formula  symmetry  case  functional  remark  result
the aqueous cleavage of the Zr-O bond of Zr(OH)3-OZr(OH)3 (a cluster model of ZrO2) by HF2⁻  -  4 further explicit waters, etchant at 1 mol/L, a path on which the metal first binds the new group  ωB97M-V/C-PCM//B3LYP-D4  this method missed its lab check; includes the metal's uptake of water; the metal may hold too few waters; forms with a further bridge, which can be much lower, were left out  Gibbs energy of the product complex relative to the separated reactants (25 °C) -204.0 kJ/mol
P42/nmc tetragonal HfO₂ containing 6.25% yttrium and 6.25% vanadium on the metal sites  -  zero pressure, one Hf₂₈Y₂V₂O₆₄ SQS  r2SCAN+rVV10  this method missed its lab check; the tetragonal cell is distorted, and is tetragonal only on average; linear only in small fields  mean static permittivity (at fixed strain) 39.6; lowest principal static permittivity (at fixed strain) 21.1; middle principal static permittivity (at fixed strain) 42.6; highest principal static permittivity (at fixed strain) 55.1
a free-standing (101) film of 8 cation layers cut from polar orthorhombic (Pca21) Hf0.5Zr0.5O2  -  polar axis c, Hf and Zr in alternate planes, with 3 H2O taken up on each face and 1 × (H⁺ taken off on the positive face and H⁺ added on the negative face) per 37 Å² cell  LDA on r2SCAN+rVV10 geometries  not checked against measurements; the bare film is only metastable  energy change from the bare film (per cell, taking up H2O, negative if favorable) -11.520 eV
gallium zinc oxide (amorphous, 1 Ga per 1 Zn)  -  Ga atom (bonded to 5 O; to 4 O without the defect; 3.92 Å from the defect) at an O vacancy (charge +2; the missing O was bonded to 2 Ga and 2 Zn; nearest metals Ga at 1.9 Å, Zn at 2.2 Å, Zn at 2.3 Å, Ga at 3.3 Å and Zn at 3.6 Å)  LAK on r2SCAN geometries  such values missed their lab check; a learned potential made the glass; includes a lasting rearrangement of the glass  quadrupole coupling C_Q of ⁷¹Ga 18.6 MHz
the reaction AlI3* → AlI2* + I* on Al/Rh-terminated RhAl(110) precovered with 4.9 I per nm²  -  1.01 nm² cell  harmonic transition-state theory on r2SCAN+rVV10//rev-vdW-DF2  the same calculation in rev-vdW-DF2 missed its lab check on clean surfaces' barriers; the barrier may be too high, as the path starts above the reactants' lowest state; any barrier to entering the layer is left out; no saddle, and the path may rise further; may be too fast, as any rise to the separated fragments isn't counted  log10 of the reaction probability per collision from the gas (300 °C, if the layer doesn't block it) -2.6
ordered In₀.₂₅Al₀.₇₅P  P-43m, #215  Co-on-In substitution, atomically ordered alloy  HSE06  this method missed its lab check on levels  emission width at 300 K (electron capture at charge 0) 0.26 eV
bare Ir(111) surface  -  ordered monolayer of the alcohol C10H5F17O (R-OH → RO* + ½ H2, R = 1H,1H,2H,2H-perfluorodecyl), grafting density 2.24 molecules/nm², 1 per simulation cell  r2SCAN+rVV10 on rev-vdW-DF2 geometries  not checked against measurements; a thicker slab probably binds a little more strongly  reaction energy per molecule (from the uncoated surface and the gas, negative if favourable) -0.80 eV
4H-carborundum  -  Mn-on-Si substitution, 4H structure, k site of the Si sublattice, defect charge +1, 2 unpaired spins  r2SCAN + T-matrix  not checked against measurements; the defect's scattering is probably a little low; a charged defect's resonance can depend on the cell's size; leaves out scattering by the defect's spin or reorientation  lowest resonant phonon-scattering frequency (sharp or broad, from the scattering phase shifts) 6.5 THz
near-interface V_O, amorphous Al₂O₃ on 1L WSe₂  -  within a-Al₂O₃, 2.5 Å beyond interface 2, first shell of 3 Al  TASK  one site in one model; shallow levels aren't counted; a lower structure may be missing  stable charge with the Fermi level at the VBM of monolayer WSe2 2 e; stable charge with the Fermi level at the CBM of monolayer WSe2 0.00 e
surface-bound OH on aluminum-terminated NiAl(100)  -  -  optB88-vdW//rev-vdW-DF2  the same calculation in rev-vdW-DF2 missed its lab check  formation energy (against H2O(g) and H2(g)) -1.99 eV
(110) surface of molybdenum with a 2×1 superstructure of oxygen in threefold hollows at half-monolayer coverage  -  surface O atom (bonded to 3 Mo, and to Si of the adsorbate; 0.2 Å above the adsorbate-free surface's top heavy atom) beside the adsorbed product of the step SiH3(NiPr2) → SiH3* + NiPr2*, θ = 0.89 nm⁻²  r2SCAN on r2SCAN+rVV10 geometries  the product may have lower forms  Bader charge of O (ground state) -1.45 e; Bader charge of O (with the core hole, counting its charge) -0.93 e
decomposition of adsorbed Al(acac)(CH₃CH(CH₂)CH₃)2 to adsorbed Al(acac)(CH₃CH(CH₂)CH₃) and adsorbed CH₃CH(CH₂)CH₃ on the Al/Ru-terminated (110) surface of RuAl  -  acac: acetylacetonate  r2SCAN+rVV10//rev-vdW-DF2  the same calculation in rev-vdW-DF2 missed its lab check; the slab's lower magnetic state isn't used  activation barrier from the adsorbed reactant 0.67 eV; energy of the transition state relative to the gas-phase reactant -2.24 eV
a shorted capacitor of polar (Pca21) ZrO2 (001) between Mo(110) electrodes  -  8 cation planes thick, bcc Mo strained to fit the film, abrupt single-domain model, polarization counted from cubic fluorite, with 1/2 O removed and 1/2 N added for each outermost cation at its top interface, polarized toward the top interface  PBEsol on r2SCAN+rVV10 geometries  not checked against measurements  shift of the top interface's electron barrier from the stoichiometric interface's -0.66 eV
hexagonal gallium(III) nitride  -  N vacancy next to a P-on-N substitution, total magnetic moment 0 μB for q = +3 and 1 μB for q = +2  HISS + one-dimensional multiphonon theory with HSE06 coupling  one charge is never the lowest (negative U); the repulsion is overstated; such values missed their lab check badly, and real capture can be far faster  direct multiphonon capture cross-section at 300 K (hole capture at charge +2) 1.6e-19 cm²
bare Cu(110)  -  reaction H2 → H* + H* (dissociative adsorption), 1.08 nm² cell  rev-vdW-DF2//r2SCAN+rVV10  r2SCAN+rVV10 missed its lab check on barriers  activation barrier (from the adsorbed state) 0.52 eV; transition-state energy (relative to the separated reactants) 0.50 eV; reverse barrier 0.81 eV; overall barrier (largest rise from any state to a later one) 0.52 eV
vacuum-separated Hf₀.₅Zr₀.₅O₂ (101) slab containing 6 cation planes and constructed from the tetragonal structure (space group P42/nmc)  -  indexed on a 3.6 × 3.6 × 5.2 Å cell, Hf and Zr in alternate planes, 1×2 cell, bare, doped with 2 Y for Hf and 1 O vacancy per 90 Å² cell, dopants in the second cation layer at the face with the lower vacuum level before doping  one-shot HSE06 on r2SCAN+rVV10 orbitals and geometries  not checked against measurements  solution energy (taking up bixbyite Y2O3 and giving off monoclinic HfO2) -0.730 eV per Y
indium zinc oxide (amorphous, 1 In per 3 Zn)  -  O atom (bonded to 1 In and 2 Zn; to 2 In and 2 Zn without the defect; 1.84 Å from the defect) at interstitial H (charge +1; as a hydroxyl; nearest metals Zn at 2.4 Å, Zn at 2.4 Å, Zn at 2.6 Å, Zn at 2.6 Å and In at 2.6 Å)  r²SCAN  not checked against measurements; a learned potential made the glass; without the cell's charged background, about 0.2 eV higher per unit of positive charge; with the core hole its sign may differ  initial-state O 1s binding-energy shift (relative to its element's mean in the defect-free film) 0.22 eV; initial-state O 1s binding-energy shift (relative to the same atom without the defect) 0.05 eV
the gas-phase abstraction HfI4 + GeH3 → HfI3 + GeH3I  -  -  transition-state theory with Eckart tunneling on r2SCAN-D4//ωB97X-D3(BJ)  not checked against measurements; part of the path wasn't followed, so the barrier may be higher; strong spin-orbit coupling is left out  log10 of the rate constant in cm³ molecule⁻¹ s⁻¹ (100 °C, high-pressure limit) -22.0; log10 of the rate constant in cm³ molecule⁻¹ s⁻¹ (200 °C, high-pressure limit) -20.3; log10 of the rate constant in cm³ molecule⁻¹ s⁻¹ (300 °C, high-pressure limit) -19.1; log10 of the rate constant in cm³ molecule⁻¹ s⁻¹ (400 °C, high-pressure limit) -18.2
HfN  Fm-3m  Nb on Hf's site, rich limits set by the pure elements or spontaneous vacancies, ignoring other compounds  RPBE on r2SCAN geometries  not checked against measurements  solution energy (Hf-rich, Nb from bulk Nb) 0.77 eV; solution energy (N-rich, Nb from bulk Nb) 0.00 eV
transition state 1 in the aqueous-phase Ga–O scission of the Ga₂O₃ model cluster Ga(OH)F(H₂O)-OGa(OH)₂(H₂O) by HCl  -  3 further explicit waters, etchant at 1 mol/L, its parts already together, a path on which the metal first binds the new group; at this point: Ga-Cl forms  ωB97M-V/SMD//B3LYP-D4  -  Ga-Cl Wiberg bond order (forming bond) 0.26
molybdenum monophosphide  P-6m2, #187  added Ge atom, P-site kick-out, with the displaced P kept in the cell  r²SCAN  -  Bader charge of Ge -0.24 e; magnetic moment of Ge 0 μB; relaxation volume 20.7 Å³; shortest Ge-P distance 2.47 Å; shortest Ge-Mo distance 2.49 Å
zinc-blende GaP  F-43m  Ti on Ga's site, net spin 1 μB at charge 0 and 2 μB at charge -1  HSE06 + one-dimensional multiphonon theory  other routes probably dominate; such values missed their lab check badly, and real capture can be far faster  direct multiphonon capture cross-section at 300 K (electron capture at charge 0) 1.1e-23 cm²; direct multiphonon capture cross-section at 450 K (electron capture at charge 0) 2e-22 cm²; direct multiphonon capture coefficient at 300 K (electron capture at charge 0) 2e-16 cm³/s; activation energy of the capture cross-section near 300 K (electron capture at charge 0) 0.17 eV
alpha-quartz silicon dioxide  -  Sc-on-Si substitution  HSE06  a charge may not be stable; the carriers may be the host's own; not checked against measurements  highest stable charge 3 e
monoclinic hafnium dioxide  P2₁/c, #14  Cu interstitial defect next to a N-on-O substitution, charge -1, spin 1/2, on the O site with 4 Hf at a mean 2.20 Å, about C1 symmetry, nucleus: Hf with 7 O at 2.07 to 2.29 Å and 1 Cu at 2.68 Å, 2.68 Å from the atom with the most spin  DD-PBE0 on HSE06 geometries  this charge is never the stable one  net spin on the atom (in its Voronoi cell) 0.164 electrons